First-principles data

With r²SCAN, we obtain for CsCdPO₄ (space group P2₁) a stiffness coefficient c44 of 14.6 GPa, a stiffness coefficient c55 of 12.9 GPa, a stiffness coefficient c66 of 18.2 GPa, a stiffness coefficient c15 of -4.6 GPa, a stiffness coefficient c25 of 3.3 GPa and a stiffness coefficient c35 of -6.0 GPa.
With r²SCAN+rVV10 and r²SCAN, we obtain for ordered SnSe₁.₅S₀.₅ (space group Pm) a stiffness coefficient c11 of 27.5 GPa, a stiffness coefficient c12 of 12.2 GPa, a stiffness coefficient c13 of 12.4 GPa, a stiffness coefficient c22 of 116 GPa, a stiffness coefficient c23 of 31.6 GPa and a stiffness coefficient c33 of 117 GPa.
Calculations on Lu₅Y₃O₁₂ (space group I2₁2₁2₁) with r²SCAN yield a stiffness coefficient c44 of 80.2 GPa, a stiffness coefficient c55 of 80.8 GPa and a stiffness coefficient c66 of 79.6 GPa.
With r²SCAN+rVV10 and r²SCAN, we obtain for Ag₂HgSiSe₃S (space group Cm) a stiffness coefficient c11 of 61.5 GPa, a stiffness coefficient c12 of 39.1 GPa, a stiffness coefficient c13 of 46.6 GPa, a stiffness coefficient c22 of 60.7 GPa, a stiffness coefficient c23 of 33.6 GPa and a stiffness coefficient c33 of 55.2 GPa.
Calculations on ordered Ga₀.₂₅Al₀.₇₅N (space group Pmn2₁) with r²SCAN yield a stiffness coefficient c11 of 396 GPa, a stiffness coefficient c12 of 137 GPa, a stiffness coefficient c13 of 102 GPa, a stiffness coefficient c22 of 396 GPa, a stiffness coefficient c23 of 102 GPa and a stiffness coefficient c33 of 399 GPa.
Calculations on La4MnOS6 (space group P63mc) with r²SCAN and HSE06 yield a stiffness coefficient c11 of 122 GPa, a stiffness coefficient c12 of 57.3 GPa, a stiffness coefficient c13 of 45.2 GPa, a stiffness coefficient c33 of 123 GPa and a stiffness coefficient c44 of 23.8 GPa.
Calculations on wurtzite-stannite Ag₂ZnGeS₄ with r²SCAN yield a stiffness coefficient c44 of 15.3 GPa, a stiffness coefficient c55 of 17.2 GPa and a stiffness coefficient c66 of 15.4 GPa.
Calculations on CsLiSO₃·2H₂O (space group Cm) with r²SCAN yield a stiffness coefficient c46 of 1.8 GPa.
Calculations on Au₂(SeO₃)₂(SeO₄) (space group Cmc2₁) with r²SCAN+rVV10 and r²SCAN yield a stiffness coefficient c11 of 72.3 GPa, a stiffness coefficient c12 of -2.8 GPa, a stiffness coefficient c13 of 22.9 GPa, a stiffness coefficient c22 of 257 GPa, a stiffness coefficient c23 of 21.0 GPa and a stiffness coefficient c33 of 44.8 GPa.
Calculations on ordered Mg₀.₅Cd₀.₅Se (space group I4̄2d) with r²SCAN+rVV10 and r²SCAN yield a stiffness coefficient c11 of 63.6 GPa, a stiffness coefficient c12 of 46.5 GPa, a stiffness coefficient c13 of 46.5 GPa, a stiffness coefficient c33 of 64.5 GPa, a stiffness coefficient c44 of 23.3 GPa and a stiffness coefficient c66 of 23.4 GPa.
Calculations on ordered Sr₁.₅Ca₀.₅CuO₃ (space group Cm) with r²SCAN and HSE06 yield a stiffness coefficient c11 of 220 GPa, a stiffness coefficient c12 of 92.1 GPa, a stiffness coefficient c13 of 61.6 GPa, a stiffness coefficient c22 of 226 GPa, a stiffness coefficient c23 of 53.3 GPa and a stiffness coefficient c33 of 168 GPa.
Calculations on AgPtPS2 (space group Cmc21) with r²SCAN yield a stiffness coefficient c44 of 11.1 GPa, a stiffness coefficient c55 of 42.5 GPa and a stiffness coefficient c66 of 28.8 GPa.
Calculations on TlP₅ (space group Pmc2₁) with r²SCAN yield a stiffness coefficient c44 of 12.8 GPa, a stiffness coefficient c55 of 16.0 GPa and a stiffness coefficient c66 of 3.4 GPa.
With r²SCAN+U and HSE06, we obtain for hexagonal MnScO₃ a stiffness coefficient c11 of 252 GPa, a stiffness coefficient c12 of 156 GPa, a stiffness coefficient c13 of 128 GPa, a stiffness coefficient c33 of 386 GPa and a stiffness coefficient c44 of 108 GPa.
With r²SCAN+rVV10 and r²SCAN, we obtain for ordered Mg₀.₂₅Cd₀.₅Zn₀.₂₅Se (space group I4̄) a stiffness coefficient c11 of 70.2 GPa, a stiffness coefficient c12 of 49.4 GPa, a stiffness coefficient c13 of 49.4 GPa, a stiffness coefficient c33 of 69.7 GPa, a stiffness coefficient c44 of 25.7 GPa and a stiffness coefficient c66 of 26.3 GPa.
With r²SCAN, we obtain for NaNiIO6 (space group P312) a stiffness coefficient c11 of 235 GPa, a stiffness coefficient c12 of 86.8 GPa, a stiffness coefficient c13 of 24.3 GPa, a stiffness coefficient c33 of 57.2 GPa, a stiffness coefficient c44 of 20.3 GPa and a stiffness coefficient c15 of -4.5 GPa.
With r²SCAN, we obtain for Ti₃O₃N₂ (space group Cm) a stiffness coefficient c46 of 0.1 GPa.
With r²SCAN, we obtain for La2CuAlS5 (space group Cmc21) a stiffness coefficient c44 of 29.2 GPa, a stiffness coefficient c55 of 49.1 GPa and a stiffness coefficient c66 of 46.6 GPa.
With r²SCAN+rVV10 and r²SCAN, we obtain for MgSnAsP (space group Cc) a stiffness coefficient c46 of -0.4 GPa.
With r²SCAN+rVV10 and r²SCAN, we obtain for TeF₄ (space group P2₁2₁2₁) a stiffness coefficient c11 of 29.9 GPa, a stiffness coefficient c12 of 21.4 GPa, a stiffness coefficient c13 of 3.8 GPa, a stiffness coefficient c22 of 39.8 GPa, a stiffness coefficient c23 of 14.6 GPa and a stiffness coefficient c33 of 41.9 GPa.
With r²SCAN, we obtain for RbBe₂(BO₃)F₂ (space group R32) a stiffness coefficient c11 of 226 GPa, a stiffness coefficient c12 of 62.7 GPa, a stiffness coefficient c13 of 22.7 GPa, a stiffness coefficient c33 of 35.0 GPa, a stiffness coefficient c44 of 21.8 GPa and a stiffness coefficient c14 of 9.2 GPa.
With r²SCAN and HSE06, we obtain for CaNbSi₂O₇ (space group C2) a stiffness coefficient c44 of 74.5 GPa, a stiffness coefficient c55 of 95.5 GPa, a stiffness coefficient c66 of 66.1 GPa, a stiffness coefficient c15 of -21.8 GPa, a stiffness coefficient c25 of 39.8 GPa and a stiffness coefficient c35 of 8.7 GPa.
Calculations on Sr₂GeSe₂S₂ (space group Ama2) with r²SCAN+rVV10 and r²SCAN yield a stiffness coefficient c11 of 68.3 GPa, a stiffness coefficient c12 of 20.9 GPa, a stiffness coefficient c13 of 33.0 GPa, a stiffness coefficient c22 of 57.6 GPa, a stiffness coefficient c23 of 23.9 GPa and a stiffness coefficient c33 of 82.7 GPa.
Calculations on ZnAs₂ (space group I4₁22) with r²SCAN yield a stiffness coefficient c11 of 72.1 GPa, a stiffness coefficient c12 of 49.3 GPa, a stiffness coefficient c13 of 33.5 GPa, a stiffness coefficient c33 of 111 GPa, a stiffness coefficient c44 of 44.2 GPa and a stiffness coefficient c66 of 53.4 GPa.
With r²SCAN, we obtain for Sc₃InS₆ (space group R3) a stiffness coefficient c11 of 132 GPa, a stiffness coefficient c12 of 66.9 GPa, a stiffness coefficient c13 of 62.1 GPa, a stiffness coefficient c33 of 131 GPa, a stiffness coefficient c44 of 37.3 GPa and a stiffness coefficient c14 of -1.8 GPa.
Calculations on InAlSeS₂ (space group Cmc2₁) with r²SCAN+rVV10 and r²SCAN yield a stiffness coefficient c44 of 10.8 GPa, a stiffness coefficient c55 of 28.1 GPa and a stiffness coefficient c66 of 12.7 GPa.
Calculations on ScNbO4 (space group Pnc2) with r²SCAN yield a stiffness coefficient c44 of 65.2 GPa, a stiffness coefficient c55 of 59.8 GPa and a stiffness coefficient c66 of 100 GPa.
Calculations on YSi₃N₅ (space group P2₁2₁2₁) with r²SCAN yield a stiffness coefficient c11 of 346 GPa, a stiffness coefficient c12 of 103 GPa, a stiffness coefficient c13 of 93.2 GPa, a stiffness coefficient c22 of 348 GPa, a stiffness coefficient c23 of 107 GPa and a stiffness coefficient c33 of 248 GPa.
Calculations on ordered CdGeAs₁.₅P₀.₅ (space group C2) with r²SCAN+rVV10 and r²SCAN yield a stiffness coefficient c46 of 0.6 GPa.
With r²SCAN, we obtain for BaMg3GeN4 (space group Cm) a stiffness coefficient c44 of 76.5 GPa, a stiffness coefficient c55 of 83.4 GPa, a stiffness coefficient c66 of 84.6 GPa, a stiffness coefficient c15 of 2.2 GPa, a stiffness coefficient c25 of 0.3 GPa and a stiffness coefficient c35 of -8.1 GPa.
With r²SCAN+rVV10 and r²SCAN, we obtain for Ba5Ga4Se10 (space group Fmm2) a stiffness coefficient c11 of 70.0 GPa, a stiffness coefficient c12 of 28.9 GPa, a stiffness coefficient c13 of 20.2 GPa, a stiffness coefficient c22 of 76.5 GPa, a stiffness coefficient c23 of 25.8 GPa and a stiffness coefficient c33 of 51.9 GPa.
Calculations on Sr₃GeSe₄ (space group Pmn2₁) with r²SCAN+rVV10 and r²SCAN yield a stiffness coefficient c11 of 102 GPa, a stiffness coefficient c12 of 11.7 GPa, a stiffness coefficient c13 of 11.7 GPa, a stiffness coefficient c22 of 101 GPa, a stiffness coefficient c23 of 13.5 GPa and a stiffness coefficient c33 of 101 GPa.